DFT results

HfNi₄P₂ in P4₂/mnm; DFT-r2SCAN; volume: 11.9 Å³ per atom
Mg₂AlCr₃S₈ in R3̄m; Boltzmann equation in r2SCAN (remark: without scattering by spins); ratio of the best direction's lattice thermal conductivity to the worst's at 300 K by the Boltzmann equation in r2SCAN: 1.11; lattice thermal conductivity in its worst direction at 300 K by the Boltzmann equation in r2SCAN: 16.89 W/(m K); mean lattice thermal conductivity in r2SCAN at 300 K: 18.08 W/(m K)
La₂Ru₂Si₂C in C2/m; DFT-r2SCAN; net magnetic moment: 0.00 μB per atom
RbCr₃S₅ in C2/m; DFT-r2SCAN (remark: the magnetic order is undecided); largest atomic moment: 2.77 μB; magnetisation: 0.00 T; lead of parallel spins over the best other order: -16 meV per magnetic atom
Nb₃Cr₃N in Fd3̄m; DFT-r2SCAN; formation energy: -0.34 eV per atom
Mg₄VO₅ in C2/m, temperature: 300, mass of: V, mass: 24.3; Boltzmann equation in the hybrid HSE06, with V's mass set to 24.3 (remark: without scattering by spins); mean lattice thermal conductivity at 300 K by the Boltzmann equation in HSE06, with one element's mass changed: 32.47 W/(m K); lattice thermal conductivity in its best direction at 300 K by the Boltzmann equation in HSE06, with one element's mass changed: 37.33 W/(m K); lattice thermal conductivity in its worst direction at 300 K by the Boltzmann equation in HSE06, with one element's mass changed: 26.90 W/(m K); ratio of the best direction's lattice thermal conductivity to the worst's at 300 K by the Boltzmann equation in HSE06, with one element's mass changed: 1.39; mean lattice thermal conductivity with one isotope of each element at 300 K by the Boltzmann equation in HSE06, with one element's mass changed: 35.05 W/(m K); lattice thermal conductivity along a at 300 K by the Boltzmann equation in HSE06, with one element's mass changed: 32.41 W/(m K)
La₆OsO₁₂ in R3̄; DFT-r2SCAN; density: 6.63 g/cm³; energy above competing phases: 3 meV/atom; cohesive energy: 6.67 eV/atom
wurtzite-stannite Cu₂MgSiSe₄; DFT-r2SCAN; lattice thermal conductivity in its best direction at 300 K by the Boltzmann equation in r2SCAN: 3.71 W/(m K)
Sc₂Se in Pnma; DFT-r2SCAN; density: 4.55 g/cm³; energy above competing phases: 88 meV/atom; cohesive energy: 4.66 eV/atom; states at Fermi level: 0.62 per eV per atom
filled beta-Mn-type Mo₃Re₂C, (310) facet; DFT-r2SCAN; surface energy: 2.92 J/m²
PtAlO₄ in Cmmm, temperature: 300; Boltzmann equation in r2SCAN (remark: without scattering by electrons; metallic, and in good metals electrons carry most of the heat; the lattice part leaves out scattering by electrons, so may be too high); mean lattice thermal conductivity in r2SCAN at 300 K: 63.9 W/(m K); lattice thermal conductivity in its worst direction at 300 K by the Boltzmann equation in r2SCAN: 27.55 W/(m K); ratio of the best direction's lattice thermal conductivity to the worst's at 300 K by the Boltzmann equation in r2SCAN: 3.92
Na3Si3N5 in P-1; DFT-r2SCAN; net magnetic moment: 0.00 μB per atom
Zr6MnBi2 in P-62m; r2SCAN+rVV10; bulk modulus: 103 GPa
Mn3Cr(PO4)4 in Pm; r2SCAN+U; volume: 11.2 Å³ per atom
sinoite (Si₂ON₂); r2SCAN, of the electrons alone, at long wavelengths; refractive index: 1.787; birefringence: 0.104 [expt.: refractive index 1.855 (sinoite, at 589 nm, greatest principal value)]
spinel Ni₂GeO₄; r2SCAN+U; net magnetic moment: 0.00 μB per atom
thortveitite-type Sc₂Si₂O₇; DFT-r2SCAN; depth of absorption at 30.4 nm by TDDFT: 8.0 nm; depth of absorption at 58.4 nm by TDDFT: 7.5 nm; reflectance at 30.4 nm by TDDFT: 3.22 %; reflectance at 58.4 nm by TDDFT: 9.9 %; depth of absorption at 30.4 nm over that at 58.4 nm: 1.1
MgCdSe₂ in Pna2₁, temperature: 300; DFT-r2SCAN; lattice thermal conductivity along c at 300 K by the Boltzmann equation in r2SCAN: 5.23 W/(m K)
Ca₄ZrN₄ in P1̄; DD-r2SCANH with spin-orbit coupling; excess of the least direct gap over the band gap by DD-r2SCANH: 0.09 eV
Sr2ZnAl3 in Cm; DFT-r2SCAN; product of λ and the phonons' mean square energy in r2SCAN, with any correction for spin-orbit coupling: 139 meV²; logarithmic mean energy of the phonons that couple in r2SCAN, with any correction for spin-orbit coupling: 17.1 meV
L12 CoPd₃, (221) facet; DFT-r2SCAN; work function: 4.72 eV
BaAuSi in P-6m2; DFT-r2SCAN; shear modulus: 26 GPa; Young's modulus: 67 GPa
Ag₂TeS₃ in Cc; an optimally tuned hybrid (PBE-based, with a spin-orbit correction); theoretical excess of the least direct gap over the band gap, by the optimally tuned hybrid: 0.00 eV
Cu2ZnSiSe2S2 in C2; DFT-r2SCAN; lattice thermal conductivity in its best direction at 300 K by the Boltzmann equation in r2SCAN: 5.84 W/(m K)